DFT results

DFT (r2SCAN) gives the (201) surface of Ta2WB2 in P4/mbm a vacuum work function of 4.60 eV.
DFT (r2SCAN) predicts that the K₆PdSn₂(10-11) surface in R-3m has a vacuum work function of 1.85 eV.
DFT (r2SCAN) predicts that the Y₂RhZn(101) surface in P2₁/m has a vacuum work function of 3.11 eV.
DFT (r2SCAN) predicts that the tetragonal zirconium trialuminide(114) surface has a vacuum work function of 4.26 eV. As measured, ZrAl3 (phase not stated) has a work function of 3.31 eV (1400 K, approximate).